Calculated properties

According to r2SCAN, an In atom (bonded to 5 O; to 6 O without the defect; 2.31 Å from the defect) at an O vacancy (charge +2; the missing O was bonded to 2 In, 1 Ga and 1 Zn; nearest metals Zn at 1.9 Å, Ga at 2.0 Å, In at 2.3 Å, In at 3.1 Å and In at 3.6 Å) in low-density a-InGaZnO4 (ρ = 5.24 g/cm³) (remark: not checked against measurements; a learned potential made the glass; includes a lasting rearrangement of the glass; without the cell's charged background, about 0.2 eV higher per unit of positive charge; with the core hole its sign may differ) has an initial-state In 1s binding energy relative to the average for indium in the defect-free film of 0.43 eV and an initial-state indium 1s core-electron binding energy minus that of the same atom without the defect of 0.01 eV.
According to r2SCAN, an In atom (bonded to 5 O; 3.64 Å from the defect) at interstitial H (charge -1; as H on metal; nearest metals In at 1.8 Å, In at 1.9 Å, In at 3.2 Å, In at 3.3 Å and In at 3.4 Å) in In2O3 with an amorphous structure (remark: not checked against measurements; a learned potential made the glass; usually not the lowest form at this charge; includes a lasting rearrangement of the glass; without the cell's charged background, about 0.2 eV higher per unit of positive charge; with the core hole its sign may differ) has an initial-state In 1s binding energy relative to the average for indium in the defect-free film of 0.43 eV and an initial-state indium 1s core-electron binding energy minus that of the same atom without the defect of 0.08 eV.
According to r2SCAN, an In atom (with a share of the trapped electrons; neighbours O at 2.19, 2.19 and 2.23 Å; H at 2.33 Å; nearest metal In at 3.02 Å; 2.1 Å from the defect) at an O vacancy holding one H (charge -1; as H on metal; the missing O was bonded to 2 In, 1 Ga and 1 Zn; nearest metals Zn at 1.9 Å, Ga at 2.0 Å, In at 2.1 Å, In at 2.4 Å and Ga at 3.4 Å) in amorphous In-Ga-Zn oxide (In:Ga:Zn = 3:1:2) (remark: not checked against measurements; a learned potential made the glass; it may ionize in a larger cell; metals trap two of the electrons, and in HSE06 such forms are almost never as stable as charge +1; without the cell's charged background, about 0.2 eV higher per unit of positive charge; with the core hole its sign may differ) has an initial-state In 1s binding energy relative to the average for indium in the defect-free film of 0.57 eV and an initial-state indium 1s core-electron binding energy minus that of the same atom without the defect of 0.12 eV.
According to r2SCAN, an In atom (neighbours O at 2.05, 2.07, 2.11 and 2.31 Å; H at 1.88 Å; nearest metal Ga at 3.12 Å; 1.88 Å from the defect) at an O vacancy holding one H (charge +1; as H on metal; the missing O was bonded to 4 In; nearest metals In at 2.0 Å, In at 2.3 Å, In at 2.5 Å, In at 2.7 Å and In at 3.6 Å) in amorphous mixed oxide of indium, gallium and zinc in the atomic proportions 2:1:1 (remark: not checked against measurements; a learned potential made the glass; without the cell's charged background, about 0.2 eV higher per unit of positive charge; with the core hole its sign may differ) has an initial-state In 1s binding energy relative to the average for indium in the defect-free film of 0.28 eV and an initial-state indium 1s core-electron binding energy minus that of the same atom without the defect of 0.41 eV.
At the r2SCAN level, an In atom (bonded to 5 O; 3.53 Å from the defect) at an O vacancy holding one H (charge +1; as H on metal; the missing O was bonded to 2 In and 1 Ga; nearest metals In at 2.0 Å, In at 2.2 Å, Ga at 2.9 Å, In at 3.3 Å and In at 3.9 Å) in amorphous In-Ga-Zn oxide (In:Ga:Zn = 4:1:1) (remark: not checked against measurements; a learned potential made the glass; includes a lasting rearrangement of the glass; without the cell's charged background, about 0.2 eV higher per unit of positive charge; with the core hole its sign may differ) shows an initial-state In 1s binding energy relative to the average for indium in the defect-free film of 0.32 eV and an initial-state indium 1s core-electron binding energy minus that of the same atom without the defect of 0.03 eV.
At the r2SCAN level, an In atom (bonded to 6 O; 2.50 Å from the defect) at interstitial H (charge -1; as a hydroxyl; nearest metals In at 2.4 Å, In at 2.5 Å, Ga at 2.8 Å, In at 2.9 Å and In at 3.0 Å) in amorphous In-Ga oxide (In:Ga = 1:1) (remark: not checked against measurements; a learned potential made the glass; it may ionize in a larger cell; metals trap two of the electrons, and in HSE06 such forms are almost never as stable as charge +1; includes a lasting rearrangement of the glass; without the cell's charged background, about 0.2 eV higher per unit of positive charge; with the core hole its sign may differ) shows an initial-state In 1s binding energy relative to the average for indium in the defect-free film of 0.07 eV and an initial-state indium 1s core-electron binding energy minus that of the same atom without the defect of -0.12 eV.
According to r2SCAN, an In atom (bonded to 6 O; 3.72 Å from the defect) at an O vacancy holding one H (charge +1; as H on metal; the missing O was bonded to 3 In; nearest metals In at 2.1 Å, In at 2.1 Å, In at 2.1 Å, Ga at 3.5 Å and In at 3.8 Å) in amorphous mixed oxide of indium, gallium and zinc in the atomic proportions 3:1:1 (remark: not checked against measurements; a learned potential made the glass; without the cell's charged background, about 0.2 eV higher per unit of positive charge; with the core hole its sign may differ) has an initial-state In 1s binding energy relative to the average for indium in the defect-free film of -0.15 eV and an initial-state indium 1s core-electron binding energy minus that of the same atom without the defect of 0.06 eV.
According to r2SCAN, an In atom (bonded to 5 O; to 6 O without the defect; 2.23 Å from the defect) at an O vacancy holding one H (charge +1; as H on metal; the missing O was bonded to 4 In; nearest metals In at 2.1 Å, In at 2.2 Å, In at 2.2 Å, In at 2.4 Å and Zn at 3.5 Å) in amorphous In-Zn oxide (In:Zn = 1:1) (remark: not checked against measurements; a learned potential made the glass; without the cell's charged background, about 0.2 eV higher per unit of positive charge; with the core hole its sign may differ) has an initial-state In 1s binding energy relative to the average for indium in the defect-free film of 0.47 eV and an initial-state indium 1s core-electron binding energy minus that of the same atom without the defect of 0.27 eV.